First-principles data

PBEsol run on K5LiSe3 (space group P-62m) finished: lowest Γ-point phonon frequency excluding acoustic modes (imaginary reported as negative) = 32.57 1/cm
PBE run on alpha-quartz SiO2, at 3 GPa finished: lowest Γ-point phonon frequency excluding acoustic modes (imaginary reported as negative) = 130.4 1/cm, average high-frequency dielectric constant = 2.533, long-wavelength refractive index n∞ averaged over polarisation directions = 1.591, optical anisotropy Δn (ne − no) = 0.011; vs measured: SiO2 (quartz (amethyst), P3121) at ambient pressure: size of the birefringence = 0.009 (single crystal); SiO2 (quartz, P3121) at ambient pressure: refractive index = 1.553 (at 589.3 nm, 293 K); SiO2 (α-quartz, P3121) at ambient pressure: electronic permittivity = 2.4
PET-OMat-S (machine-learned potential) run on Sc2CuO3S (space group P-6m2) finished: lowest Γ-point phonon frequency excluding acoustic modes (imaginary reported as negative) = -32.66 1/cm
PET-MAD-S 1.6 (machine-learned potential) run on PtSe2, freestanding sheet finished: lowest Γ-point phonon frequency excluding acoustic modes (imaginary reported as negative) = 162.3 1/cm
PBEsol run on InGaP2 (space group P3m1) finished: lowest Γ-point phonon frequency excluding acoustic modes (imaginary reported as negative) = 43.77 1/cm
PBE+D3(BJ) run on 2H-CuInO2 (space group P63/mmc) finished: lowest Γ-point phonon frequency excluding acoustic modes (imaginary reported as negative) = 28.39 1/cm
MACE-MPA-0 (machine-learned potential) run on CdZn3O4 (space group R3m) finished: lowest Γ-point phonon frequency excluding acoustic modes (imaginary reported as negative) = 45.19 1/cm
PBE run on B2 ScRu (space group Pm-3m), uniaxially strained by -3.6% along [001] finished: lowest Γ-point phonon frequency excluding acoustic modes (imaginary reported as negative) = 211.9 1/cm
PET-OMAD-S (machine-learned potential) run on W2MoS9 (space group Cmmm) finished: lowest Γ-point phonon frequency excluding acoustic modes (imaginary reported as negative) = -125.4 1/cm
PET-OMat-S (machine-learned potential) run on ZrPtS2Se2, freestanding sheet finished: lowest Γ-point phonon frequency excluding acoustic modes (imaginary reported as negative) = 57.81 1/cm
PET-OMat-S (machine-learned potential) run on Li5AlN2Te (space group P4/mmm) finished: lowest Γ-point phonon frequency excluding acoustic modes (imaginary reported as negative) = 61.07 1/cm
PET-OMAD-S (machine-learned potential) run on NbSiC2 (space group P63mc) finished: lowest Γ-point phonon frequency excluding acoustic modes (imaginary reported as negative) = 44.96 1/cm
MACE-MPA-0+D3(BJ) (machine-learned potential) run on ZnAl2HfO6 (space group P-3m1) finished: lowest Γ-point phonon frequency excluding acoustic modes (imaginary reported as negative) = 56.95 1/cm
SevenNet-0 (machine-learned potential) run on ε-FeSi (space group P213) finished: lowest Γ-point phonon frequency excluding acoustic modes (imaginary reported as negative) = 118.2 1/cm
LDA run on MgZnO2 (space group Cm) finished: lowest Γ-point phonon frequency excluding acoustic modes (imaginary reported as negative) = 105.3 1/cm
PBEsol run on LiAuSe (space group P63/mmc) finished: lowest Γ-point phonon frequency excluding acoustic modes (imaginary reported as negative) = -61.72 1/cm